Simulation summary

r²SCAN+rVV10 gives tetragonal HfO4Sn [No. 109] a CBM effective mass of 0.34 m_0. PBEsol gives trigonal CdTe2Zn [No. 156] a CBM effective mass of 0.07 m_0. PBE predicts that cubic BaF2 [No. 225] has a CBM effective mass of 0.49 m_0. r²SCAN+rVV10 gives rhombohedral BInPSb [No. 160] ((0001) biaxial strain, ε = +3%) a CBM effective mass of 0.17 m_0. vdW-DF-cx predicts that tetragonal C2GeSi [No. 115] (ε_[001] = +0.5%, uniaxial) has a CBM effective mass of 0.30 m_0. PBEsol gives zinc-blende AlP [No. 216] (at 1 GPa) a CBM effective mass of 0.31 m_0. Experiment gives unstrained SiC (6H, P63mc) an electron mass of 0.61 m_e. PBE predicts that 6H-SiC [P63mc] (-1.5% uniaxial strain along [0001]) has a CBM effective mass of 0.44 m_0. When GaP (F-43m) is measured, the electron mass is 0.25 m_e (n-type, cyclotron mass, B along [100], pulsed-field cyclotron resonance). PW91 gives cubic GaP (remark: doubtful) a CBM effective mass of 0.32 m_0. PBEsol gives rhombohedral FLaO [No. 166] (lattice fixed to that of YOF) a CBM effective mass of 1.30 m_0. In experiments on unstrained AlAs (F-43m), the electron mass is 0.71 m_e (low temperature). PBEsol predicts that zinc-blende AlAs [No. 216] ((111) biaxial strain, ε = +2%) has a CBM effective mass of 0.32 m_0. PBE+D4 predicts that rock-salt NaBr [Fm-3m] (at 6 GPa) has a CBM effective mass of 0.30 m_0. rSCAN predicts that rhombohedral Al3As4In [No. 160] has a CBM effective mass of 0.32 m_0. PBEsol gives rorisite (CaFCl) [P4/nmm] a CBM effective mass of 0.63 m_0. LDA (VWN) predicts that α-alane (AlH3) has a CBM effective mass of 0.31 m_0. PBEsol gives c-BN ((111) biaxial strain, ε = +1%) a CBM effective mass of 0.38 m_0. PBEsol predicts that cubic GeMg2O4 [No. 227] has a CBM effective mass of 0.33 m_0.